First-principles data

r2SCAN, against HSE06's band edges run on Mg4HgS5 (I-4), P replacing S finished: E_C − E_D = 2.16 eV, acceptor ionization energy ΔE_A from the valence band edge = 1.54 eV, distance of the deepest charge transition level from the closer band edge = 1.54 eV, acceptor PL peak energy = 1.35 eV, classical barrier for nonradiative carrier capture = 0.86 eV
HSE06 hybrid DFT run on Bi2P3N7 (P-42_1m) finished: calculated energy band gap = 3.02 eV